* In3S4 (space group R-3m): vdW-DF-cx density of states within about 0.2 eV of the Fermi level 0.157 states/eV per atom
* LaNiSn intermetallic (space group No. 194): PBEsol density of states within about 0.2 eV of the Fermi level 1.082 states/eV per atom
* nickel germanide Ni$_2$Ge (space group No. 129): MS1 density of states within about 0.2 eV of the Fermi level 0.277 states/eV per atom
* tin selenide Sn$_3$Se$_4$ (space group No. 12), at 4.5 GPa: r2SCAN density of states within about 0.2 eV of the Fermi level 0.325 states/eV per atom
* NbMnCoPt (space group Pmmm): LDA density of states within about 0.2 eV of the Fermi level 0.740 states/eV per atom, mean Fermi velocity 3.864 10⁵ m/s, spin polarisation near the Fermi level -0.43 %, shear modulus (Hill average) 149.2 GPa, Young's modulus (Hill average) 377.0 GPa, largest spin moment on one atom 1.498 μB
* ScZrBi intermetallic (space group No. 139), -4.5% biaxial strain in the (110) plane, other dimensions held: vdW-DF2 density of states within about 0.2 eV of the Fermi level 1.176 states/eV per atom, energy relative to the unstrained cell 60.08 meV/atom, mean in-plane stress, positive in tension -9.115 GPa
* YMn₂B₂ (space group I4/mmm): LDA density of states within about 0.2 eV of the Fermi level 0.734 states/eV per atom, spin polarisation near the Fermi level 24.51 %, largest spin moment on one atom 0.693 μB, magnetocrystalline anisotropy (positive for an easy axis) 0.000 meV/atom, magnetocrystalline anisotropy per volume (positive for an easy axis) -0.006 MJ/m³, orbital moment of the most magnetic element 0.023 μB
* platinum boride Pt$_4$B (space group No. 166): optB88-vdW density of states within about 0.2 eV of the Fermi level 0.653 states/eV per atom
* strontium molybdenum oxide SrMoO$_3$ (space group No. 74), +2.25% shear strain between [100] and [001]: PBEsol (remark: doubtful) density of states within about 0.2 eV of the Fermi level 0.395 states/eV per atom
* CoNi$_7$ intermetallic (space group No. 139): vdW-DF2 density of states within about 0.2 eV of the Fermi level 1.462 states/eV per atom, spin polarisation near the Fermi level -75.52 %, largest spin moment on one atom 1.627 μB
* HfIrNiSi2 (space group Cccm): SCAN density of states within about 0.2 eV of the Fermi level 0.373 states/eV per atom
* Nb3In (space group Pm-3n), -2% biaxial strain in the (001) plane: HSE06 density of states within about 0.2 eV of the Fermi level 0.874 states/eV per atom, energy relative to the unstrained cell 9.837 meV/atom, mean in-plane stress, positive in tension -3.872 GPa
* copper germanide Cu$_2$Ge$_3$ (space group No. 194): PBEsol density of states within about 0.2 eV of the Fermi level 0.386 states/eV per atom
* Sc$_3$MnPd$_4$ intermetallic (space group No. 123): MS-PBEl density of states within about 0.2 eV of the Fermi level 0.589 states/eV per atom, spin polarisation near the Fermi level -5.16 %, largest spin moment on one atom 3.626 μB
* FeRuPt$_4$Ni$_4$ intermetallic (space group No. 99): HSEsol density of states within about 0.2 eV of the Fermi level 0.419 states/eV per atom, spin polarisation near the Fermi level -20.69 %, largest spin moment on one atom 3.401 μB
* InBi (space group P4/nmm): HSE06 (remark: doubtful: the k-mesh, or the interpolation on it, may be too coarse) density of states within about 0.2 eV of the Fermi level 0.113 states/eV per atom
* Pt$_2$Al$_3$ intermetallic (space group No. 194), at 6 GPa: LAK density of states within about 0.2 eV of the Fermi level 0.377 states/eV per atom
* PdAg (space group Pmmn): LDA (remark: doubtful: the average over energy may be far from the value at the Fermi level itself, and can even change the other way) density of states within about 0.2 eV of the Fermi level 0.650 states/eV per atom
* As1 C2 Sb1 Sc4 (space group No. 187), -1% biaxial strain in the (11-20) plane: r2SCAN density of states within about 0.2 eV of the Fermi level 0.249 states/eV per atom, energy relative to the unstrained cell 1.684 meV/atom, mean in-plane stress, positive in tension -1.805 GPa
* ThSi2-type PuSi$_2$: PBEsol (remark: not the ground state) density of states within about 0.2 eV of the Fermi level 2.457 states/eV per atom, spin polarisation near the Fermi level 78.03 %, largest spin moment on one atom 4.812 μB
* B19 VPt, +2.4% uniaxial strain along [100]: LDA (remark: doubtful: the average over energy may be far from the value at the Fermi level itself, and can even change the other way) density of states within about 0.2 eV of the Fermi level 0.953 states/eV per atom
* Sb5 Se4 (space group No. 87): TM density of states within about 0.2 eV of the Fermi level 0.342 states/eV per atom
* Al1 Ga2 N2 P1 (space group No. 156): r2SCAN density of states within about 0.2 eV of the Fermi level 0.058 states/eV per atom
* silver silicide Ag$_4$Si$_3$ (space group No. 107): PBEsol density of states within about 0.2 eV of the Fermi level 0.343 states/eV per atom